compound; symmetry; system; theory; remark; formation energy [eV/atom]
MnCo; #63; -; r²SCAN; doubtful: a missing or small moment may come from starting with too little spin, or none; 0.42
Ca2Rh2SiGeN2; P21/m; 2 + 2 superlattice; r²SCAN; -; -1.01
Ba2Sr2SbBiO; I4mm; 1 + 1 superlattice; PBEsol; -; -1.51
TaCuNiPd; P21/m; 1 + 1 superlattice; MS-PBEl; doubtful: it includes the strain energy of another functional's geometry; -0.24
Sr2LiAgIn4Sn2; #38; 1/1 SL; r²SCAN; -; -0.46
BaSrCaMg; #6; 2/2 SL; MACE-MPA-0 (machine-learned potential); -; -0.01
Au2Zn3Cu3; #47; 1/1 SL; PET-OMat-S (machine-learned potential); -; -0.14
Mg2TiGeO6; #12; 1/1 SL; r²SCAN; -; -2.71